Computed values

With PBEsol, we obtain for Ir/Nb(110), single adatom at a close-packed step (remark: the adatom is metastable, as it's lower once it enters or rearranges the surface) a distance to the nearest Nb atom (at the step's foot) of 2.42 Å, a Bader charge (at the step's foot) of -1.22 e and a magnitude of its Hirshfeld spin moment (at the step's foot) of 0.00 μB.